DFT results

Crystal & Symmetry & Functional & Remark & Result \\
\hline
trigonal BaTa3Zn5 & P-3m1 & r²SCAN & the magnetic order is undecided & largest atomic moment 0.07 μB; magnetisation 0.02 T; size of the spin polarisation at Fermi level 6 % \\
Ti2SeS2 & C2/m & HSE06+D3 & - & volume 17 Å³/atom \\
tetragonal Ba2As & I4/mmm & r2SCAN+rVV10 & - & largest atomic moment 0.06 μB; magnetisation 0.00 T; size of the spin polarisation at Fermi level 0.00 % \\
rhombohedral CaGaSb2 & R-3m & r²SCAN & - & density 5.34 g/cm³; energy above competing phases 327 meV/atom; cohesive energy 2.85 eV/atom; states at Fermi level 0.52 per eV per atom \\